| crystal | space group | method | remark | result |
|---|---|---|---|---|
| PdSO4 | C2/c | r2SCAN with spin–orbit coupling | The undoped crystal's own electrons and holes change the coefficient by 10 μV/K or more up to 10¹⁸ per cm³ at 900 K, and the second set's often at heavier doping and lower temperature too. Those values hang on the gap, and on giving electrons and holes the same relaxation time. r2SCAN usually makes a gap too narrow. HSE06 gives these bands a gap of 3.15 eV; The holes are so heavy that they may hop rather than move in bands, which the calculation assumes | undoped Seebeck coefficient (900 K) -262 μV/K |
| Ba2Cu2ZrS5 | C2/m, monoclinic | r2SCAN with spin–orbit coupling | The undoped crystal's own electrons and holes change the coefficient by 10 μV/K or more up to 10¹⁹ per cm³ at 600 K and up to 10²⁰ at 900 K, and the second set's often at heavier doping and lower temperature too. Those values, of which some even have their sign reversed, hang on the gap, and on giving electrons and holes the same relaxation time. r2SCAN usually makes a gap too narrow. HSE06 gives these bands a gap of 0.95 eV | undoped Seebeck coefficient (300 K) -99 μV/K; undoped Seebeck coefficient (600 K) -79 μV/K; undoped Seebeck coefficient (900 K) -65 μV/K |
| YPS | Pnma | HSE06 with spin–orbit coupling | - | undoped Seebeck coefficient (a, 600 K) -668 μV/K; undoped Seebeck coefficient (a, 900 K) -500 μV/K; undoped Seebeck coefficient (b, 600 K) -171 μV/K; undoped Seebeck coefficient (b, 900 K) -136 μV/K; undoped Seebeck coefficient (c, 600 K) 675 μV/K; undoped Seebeck coefficient (c, 900 K) 291 μV/K |
| NaBaP | P-62m | HSE06 with spin–orbit coupling | - | undoped Seebeck coefficient (a, 900 K) -451 μV/K; undoped Seebeck coefficient (c, 900 K) -303 μV/K |
| Ag2CuVTe4 | P-42m | r2SCAN with spin–orbit coupling | The undoped crystal's own electrons and holes change the coefficient by 10 μV/K or more up to 10¹⁸ per cm³ at 600 K and up to 10¹⁹ at 900 K, and the second set's often at heavier doping and lower temperature too. Those values hang on the gap, and on giving electrons and holes the same relaxation time. r2SCAN usually makes a gap too narrow | undoped Seebeck coefficient (300 K) 652 μV/K; undoped Seebeck coefficient (600 K) 378 μV/K; undoped Seebeck coefficient (900 K) 282 μV/K |
| YAgSe2 | P-421m, tetragonal | r2SCAN with spin–orbit coupling | - | undoped Seebeck coefficient (900 K) -121 μV/K |
| Ca3Si9B36C | R3m | r2SCAN with spin–orbit coupling | - | undoped Seebeck coefficient (900 K) -380 μV/K |
| antiperovskite Sr3PbO | Pm-3m, cubic | HSE06 with spin–orbit coupling | - | undoped Seebeck coefficient (300 K) 38 μV/K; undoped Seebeck coefficient (600 K) 44 μV/K; undoped Seebeck coefficient (900 K) 43 μV/K |
| Sn2Te5 | C2/m, monoclinic | r2SCAN with spin–orbit coupling | The undoped crystal's own electrons and holes change the coefficient by 10 μV/K or more up to 10¹⁸ per cm³ at 300 K, up to 10¹⁹ at 600 K and up to 10¹⁹ at 900 K, and the second set's often at heavier doping and lower temperature too. Those values hang on the gap, and on giving electrons and holes the same relaxation time. r2SCAN usually makes a gap too narrow. HSE06 gives these bands a gap of 0.32 eV | undoped Seebeck coefficient (300 K) 80 μV/K; undoped Seebeck coefficient (600 K) 64 μV/K; undoped Seebeck coefficient (900 K) 54 μV/K |
| ordered Mg0.5Hg0.5S | R3m, rhombohedral | r2SCAN with spin–orbit coupling | The undoped crystal's own electrons and holes change the coefficient by 10 μV/K or more up to 10¹⁸ per cm³ at 900 K, and the second set's often at heavier doping and lower temperature too. Those values hang on the gap, and on giving electrons and holes the same relaxation time. r2SCAN usually makes a gap too narrow. HSE06 gives these bands a gap of 1.68 eV | undoped Seebeck coefficient (600 K) -656 μV/K; undoped Seebeck coefficient (900 K) -428 μV/K |
| BaCuScS3 | Cmcm, orthorhombic | r2SCAN with spin–orbit coupling | The undoped crystal's own electrons and holes change the coefficient by 10 μV/K or more up to 10¹⁸ per cm³ at 900 K, and the second set's often at heavier doping and lower temperature too. Those values hang on the gap, and on giving electrons and holes the same relaxation time. r2SCAN usually makes a gap too narrow. HSE06 gives these bands a gap of 1.76 eV | undoped Seebeck coefficient (a, 600 K) -157 μV/K; undoped Seebeck coefficient (a, 900 K) -198 μV/K; undoped Seebeck coefficient (b, 600 K) -488 μV/K; undoped Seebeck coefficient (b, 900 K) -366 μV/K; undoped Seebeck coefficient (c, 600 K) 88 μV/K; undoped Seebeck coefficient (c, 900 K) 74 μV/K |
| cinnabar-type HgSe | P3221, trigonal | HSE06 with spin–orbit coupling | - | undoped Seebeck coefficient (900 K) -458 μV/K |
| wurtzite CdSe | P63mc, hexagonal | r2SCAN with spin–orbit coupling | The undoped crystal's own electrons and holes change the coefficient by 10 μV/K or more up to 10¹⁸ per cm³ at 900 K, and the second set's often at heavier doping and lower temperature too. Those values hang on the gap, and on giving electrons and holes the same relaxation time. r2SCAN usually makes a gap too narrow. HSE06 gives these bands a gap of 1.45 eV | undoped Seebeck coefficient (a, 600 K) -684 μV/K; undoped Seebeck coefficient (a, 900 K) -454 μV/K; undoped Seebeck coefficient (c, 600 K) -719 μV/K; undoped Seebeck coefficient (c, 900 K) -476 μV/K |
| Sr2AgSbO6 | P21/c | r2SCAN with spin–orbit coupling | The undoped crystal's own electrons and holes change the coefficient by 10 μV/K or more up to 10¹⁸ per cm³ at 900 K, and the second set's often at heavier doping and lower temperature too. Those values hang on the gap, and on giving electrons and holes the same relaxation time. r2SCAN usually makes a gap too narrow. HSE06 gives these bands a gap of 2.50 eV | undoped Seebeck coefficient (best conducting, 900 K) -550 μV/K; undoped Seebeck coefficient (second, 900 K) 616 μV/K; undoped Seebeck coefficient (third, 900 K) 811 μV/K |
| SrGaAs | Pnma, orthorhombic | r2SCAN with spin–orbit coupling | The undoped crystal's own electrons and holes change the coefficient by 10 μV/K or more up to 10²⁰ per cm³ at 300 K, up to 10²⁰ at 600 K and up to 10²⁰ at 900 K, and the second set's often at heavier doping and lower temperature too. Those values hang on the overlap, and on giving electrons and holes the same relaxation time. r2SCAN can close a real gap. HSE06 gives these bands no gap | undoped Seebeck coefficient (c, 300 K) 4 μV/K; undoped Seebeck coefficient (c, 600 K) -39 μV/K; undoped Seebeck coefficient (c, 900 K) -62 μV/K |
| SrSbSe2F | P4/nmm, tetragonal | r2SCAN with spin–orbit coupling | The undoped crystal's own electrons and holes change the coefficient by 10 μV/K or more up to 10¹⁹ per cm³ at 300 K, up to 10¹⁹ at 600 K and up to 10²⁰ at 900 K, and the second set's often at heavier doping and lower temperature too. Those values, of which some even have their sign reversed, hang on the gap, and on giving electrons and holes the same relaxation time. r2SCAN usually makes a gap too narrow. HSE06 gives these bands a gap of 0.06 eV | undoped Seebeck coefficient (300 K) 21 μV/K; undoped Seebeck coefficient (600 K) 1 μV/K; undoped Seebeck coefficient (900 K) -34 μV/K |
| tetragonal In2S3 | - | r2SCAN with spin–orbit coupling | - | undoped Seebeck coefficient (a, 900 K) -624 μV/K; undoped Seebeck coefficient (c, 900 K) -784 μV/K |
| LiSr2Ge3 | Fmmm | r2SCAN with spin–orbit coupling | The undoped crystal's own electrons and holes change the coefficient by 10 μV/K or more up to 10²⁰ per cm³ at 300 K, up to 10²¹ at 600 K and up to 10²¹ at 900 K, and the second set's often at heavier doping and lower temperature too. Those values, of which some even have their sign reversed, hang on the overlap, and on giving electrons and holes the same relaxation time. r2SCAN can close a real gap. HSE06 gives these bands no gap | undoped Seebeck coefficient (c, 300 K) -50 μV/K; undoped Seebeck coefficient (c, 600 K) -99 μV/K; undoped Seebeck coefficient (c, 900 K) -129 μV/K |
| TaPtAl | F-43m, cubic | HSE06 with spin–orbit coupling | - | undoped Seebeck coefficient (600 K) -179 μV/K; undoped Seebeck coefficient (900 K) -118 μV/K |
| Zn3In2S6 | P3m1, trigonal | r2SCAN with spin–orbit coupling | The undoped crystal's own electrons and holes change the coefficient by 10 μV/K or more up to 10¹⁹ per cm³ at 600 K and up to 10¹⁹ at 900 K, and the second set's often at heavier doping and lower temperature too. Those values, of which some even have their sign reversed, hang on the gap, and on giving electrons and holes the same relaxation time. r2SCAN usually makes a gap too narrow. HSE06 gives these bands a gap of 0.74 eV | undoped Seebeck coefficient (300 K) -357 μV/K; undoped Seebeck coefficient (600 K) -165 μV/K; undoped Seebeck coefficient (900 K) -100 μV/K |
| Ca2GaGeN | P21/m, monoclinic | HSE06 with spin–orbit coupling | - | undoped Seebeck coefficient (300 K) 361 μV/K; undoped Seebeck coefficient (600 K) 207 μV/K; undoped Seebeck coefficient (900 K) 162 μV/K |
| BaSr5Te6 | C2/m, monoclinic | r2SCAN with spin–orbit coupling | - | undoped Seebeck coefficient (900 K) -307 μV/K |
| Ba5Cd2Sb4O2 | C2/m, monoclinic | r2SCAN with spin–orbit coupling | The undoped crystal's own electrons and holes change the coefficient by 10 μV/K or more up to 10¹⁸ per cm³ at 300 K, up to 10²⁰ at 600 K and up to 10²⁰ at 900 K, and the second set's often at heavier doping and lower temperature too. Those values, of which some even have their sign reversed, hang on the gap, and on giving electrons and holes the same relaxation time. r2SCAN usually makes a gap too narrow. HSE06 gives these bands a gap of 0.37 eV | undoped Seebeck coefficient (best conducting, 300 K) -13 μV/K; undoped Seebeck coefficient (best conducting, 600 K) -79 μV/K; undoped Seebeck coefficient (best conducting, 900 K) -93 μV/K; undoped Seebeck coefficient (second, 300 K) 118 μV/K; undoped Seebeck coefficient (second, 600 K) -245 μV/K; undoped Seebeck coefficient (second, 900 K) -202 μV/K |
| CaMg2Sb2 | P-3m1, trigonal | HSE06 with spin–orbit coupling | - | undoped Seebeck coefficient (600 K) -165 μV/K; undoped Seebeck coefficient (900 K) -166 μV/K |